First-principles data

| formula | symmetry | system | theory | remark | result |
|---|---|---|---|---|---|
| osmium | P63/mmc, no. 194 | substrate-free layer, 0.65 nm thick, parallel to the (0001) plane, 3-atomic-layer slab, ordered Cl adsorption on the top side at a coverage of 7.7 × 10¹⁴ atoms/cm², conduction along [1-100] at 300 K | PBEsol + non-self-consistent spin-orbit coupling on rescaled r2SCAN geometries | not checked against measurements; the adsorbed atoms are so close that they probably repel and overlap | G_ball/W 9.76 G₀/nm; specific ballistic conductance Gb/A 1.17 ×10¹⁵ S/m²; ballistic conductance per unit area relative to bulk 1.07; CRTA conductivity divided by the bulk value at identical τ 0.891; G_bal/G_bal,clean along the same crystal direction 0.805 |
| tantalum arsenide | I41md, no. 109 | substrate-free layer, 1.17 nm thick, parallel to the (001) plane, 8 atomic layers thick, inequivalent surfaces, Ta-terminated top covered by an ordered fluorine overlayer at 8.4 atoms nm⁻², T = 300 K, current ∥ the less conductive in-plane ⟨100⟩ axis | RPBE on rescaled r2SCAN geometries | not checked against measurements | width-normalized ballistic conductance at ΔEF = -0.2 eV 4.75 G₀/nm; width-normalized ballistic conductance at ΔEF = -0.1 eV 3.58 G₀/nm; width-normalized ballistic conductance at ΔEF = +0.1 eV 3.60 G₀/nm; width-normalized ballistic conductance at ΔEF = +0.2 eV 5.20 G₀/nm |
| Al3Pd2 | P-3m1, no. 164 | substrate-free layer, 2.06 nm thick, parallel to the (0001) plane, 20 atomic planes, Al termination top and bottom, bulk-truncated d12(Al–Pd) = 1.02 Å, 300 K, I ∥ [11-20] | PBEsol + non-self-consistent spin-orbit coupling on rescaled r2SCAN geometries | not checked against measurements | G_ball/W 13.9 G₀/nm; specific ballistic conductance Gb/A 0.524 ×10¹⁵ S/m²; ballistic conductance per unit area relative to bulk 0.943; CRTA conductivity divided by the bulk value at identical τ 0.968 |
| purple plague | Fm-3m, no. 225 | substrate-free layer, 1.7 nm thick, parallel to the (100) plane, 11 atomic layers thick, Al-terminated top and bottom, current in the [011] direction at 300 K | RPBE on rescaled r2SCAN geometries | not checked against measurements | width-normalized ballistic conductance at ΔEF = -0.2 eV 17.3 G₀/nm; width-normalized ballistic conductance at ΔEF = -0.1 eV 17.4 G₀/nm; width-normalized ballistic conductance at ΔEF = +0.1 eV 15.0 G₀/nm; width-normalized ballistic conductance at ΔEF = +0.2 eV 14.4 G₀/nm |
| CoSi2 | Fm-3m | free-standing 1.13 nm thick (110) film, 6 atomic layers, with 5 N atoms/nm² adsorbed in an ordered layer on the top face, 300 K, current along [001] | PBEsol on rescaled r2SCAN geometries | not checked against measurements | G_ball/W 5.99 G₀/nm; specific ballistic conductance Gb/A 0.412 ×10¹⁵ S/m²; ballistic conductance per unit area relative to bulk 0.511; CRTA conductivity divided by the bulk value at identical τ 0.219; G_bal/G_bal,clean along the same crystal direction 1.07 |
| NbAs | I41md | free-standing 2.95 nm thick (001) film, 20 atomic layers, unlike faces with the top one Nb-terminated, with 8.3 O atoms/nm² adsorbed in an ordered layer on the top face, 300 K, current along the less conductive in-plane <100> axis | DFT (r2SCAN) | not checked against measurements | width-normalized ballistic conductance at ΔEF = -0.2 eV 9.38 G₀/nm; width-normalized ballistic conductance at ΔEF = -0.1 eV 7.40 G₀/nm; width-normalized ballistic conductance at ΔEF = +0.1 eV 6.23 G₀/nm; width-normalized ballistic conductance at ΔEF = +0.2 eV 8.41 G₀/nm |
| molybdenum | Im-3m, no. 229 | substrate-free layer, 2.9 nm thick, parallel to the (110) plane, 13-atomic-layer slab, ordered F adsorption on the top side at a coverage of 7.1 × 10¹⁴ atoms/cm², conduction along [1-1-1] at 300 K | DFT (r2SCAN) | not checked against measurements | width-normalized ballistic conductance at ΔEF = -0.2 eV 37.9 G₀/nm; width-normalized ballistic conductance at ΔEF = -0.1 eV 38.8 G₀/nm; width-normalized ballistic conductance at ΔEF = +0.1 eV 39.3 G₀/nm; width-normalized ballistic conductance at ΔEF = +0.2 eV 41.5 G₀/nm |
| rhodium silicide | Pnma, no. 62 | substrate-free layer, 0.93 nm thick, parallel to the (010) plane, 6-atomic-layer film with current flowing along [001] at 300 K | DFT (r2SCAN) | not checked against measurements | G_ball/W 2.27 G₀/nm; specific ballistic conductance Gb/A 0.190 ×10¹⁵ S/m²; ballistic conductance per unit area relative to bulk 0.794; CRTA conductivity divided by the bulk value at identical τ 0.424 |
| platinum | Fm-3m, no. 225 | substrate-free layer, 0.68 nm thick, parallel to the (111) plane, 3-atomic-layer slab, ordered Cl adsorption on the top side at a coverage of 7.5 × 10¹⁴ atoms/cm², conduction along [1-21] at 300 K | PBEsol + non-self-consistent spin-orbit coupling | not checked against measurements; the adsorbed atoms are so close that they probably repel and overlap | G_ball/W 12.4 G₀/nm; specific ballistic conductance Gb/A 1.41 ×10¹⁵ S/m²; ballistic conductance per unit area relative to bulk 0.797; CRTA conductivity divided by the bulk value at identical τ 0.700; G_bal/G_bal,clean along the same crystal direction 0.908 |
| OsSi | Pm-3m | free-standing 1.87 nm thick (110) film, 9 atomic layers, 300 K, current along [001] | DFT (r2SCAN) | not checked against measurements | width-normalized ballistic conductance at ΔEF = -0.2 eV 17.0 G₀/nm; width-normalized ballistic conductance at ΔEF = -0.1 eV 15.6 G₀/nm; width-normalized ballistic conductance at ΔEF = +0.1 eV 14.0 G₀/nm; width-normalized ballistic conductance at ΔEF = +0.2 eV 14.1 G₀/nm |
| Nb3Al | Pm-3n | free-standing 0.2 nm thick (100) film, 1 atomic layer, both faces Al/Nb-terminated, 300 K, current along the more conductive in-plane <100> axis | PBEsol on rescaled r2SCAN geometries | not checked against measurements; functionals differ widely on its moments | G_ball/W 3.15 G₀/nm; specific ballistic conductance Gb/A 1.26 ×10¹⁵ S/m²; ballistic conductance per unit area relative to bulk 1.30; CRTA conductivity divided by the bulk value at identical τ 3.51; majority-spin fraction of the ballistic conductance 32 % |
| Al3Ru2 | I4/mmm, no. 139 | substrate-free layer, 0.87 nm thick, parallel to the (110) plane, 4-atomic-layer film with current flowing along [1-10] at 300 K | PBEsol on rescaled r2SCAN geometries | not checked against measurements | width-normalized ballistic conductance at ΔEF = -0.2 eV 7.76 G₀/nm; width-normalized ballistic conductance at ΔEF = -0.1 eV 6.81 G₀/nm; width-normalized ballistic conductance at ΔEF = +0.1 eV 5.46 G₀/nm; width-normalized ballistic conductance at ΔEF = +0.2 eV 4.74 G₀/nm |
| HfAl3 | I4/mmm, no. 139 | substrate-free layer, 1.41 nm thick, parallel to the (112) plane, D022 structure, 6 atomic planes, 300 K, transport direction [1-10] | PBEsol + non-self-consistent spin-orbit coupling on rescaled r2SCAN geometries | not checked against measurements | G_ball/W 6.01 G₀/nm; specific ballistic conductance Gb/A 0.331 ×10¹⁵ S/m²; ballistic conductance per unit area relative to bulk 0.725; CRTA conductivity divided by the bulk value at identical τ 0.340 |
| vanadium disilicide | P6222, no. 180 | substrate-free layer, 0.41 nm thick, parallel to the (10-11) plane, 9-layer slab, Si-terminated on both sides, outermost Si–Si interlayer spacing 0.60 Å before relaxation, transport along [1-210] at 300 K | PBEsol on rescaled r2SCAN geometries | not checked against measurements; very sensitive to the Fermi level | width-normalized ballistic conductance at ΔEF = -0.2 eV 2.23 G₀/nm; width-normalized ballistic conductance at ΔEF = -0.1 eV 2.17 G₀/nm; width-normalized ballistic conductance at ΔEF = +0.1 eV 1.99 G₀/nm; width-normalized ballistic conductance at ΔEF = +0.2 eV 2.24 G₀/nm |
| Au | Fm-3m | free-standing 0.71 nm thick (111) film, 3 atomic layers, with 6.8 O atoms/nm² adsorbed in an ordered layer on the top face, 300 K, current along [10-1] | RPBE on rescaled r2SCAN geometries | not checked against measurements; partly reconstructed from the ideal cut | width-normalized ballistic conductance at ΔEF = -0.2 eV 4.37 G₀/nm; width-normalized ballistic conductance at ΔEF = -0.1 eV 4.62 G₀/nm; width-normalized ballistic conductance at ΔEF = +0.1 eV 4.38 G₀/nm; width-normalized ballistic conductance at ΔEF = +0.2 eV 4.35 G₀/nm |
| tantalum nitride | Fm-3m, no. 225 | substrate-free layer, 1.87 nm thick, parallel to the (110) plane, 12-atomic-layer film with current flowing along [1-10] at 300 K | PBEsol on rescaled r2SCAN geometries | not checked against measurements | width-normalized ballistic conductance at ΔEF = -0.2 eV 12.9 G₀/nm; width-normalized ballistic conductance at ΔEF = -0.1 eV 13.5 G₀/nm; width-normalized ballistic conductance at ΔEF = +0.1 eV 14.7 G₀/nm; width-normalized ballistic conductance at ΔEF = +0.2 eV 14.8 G₀/nm |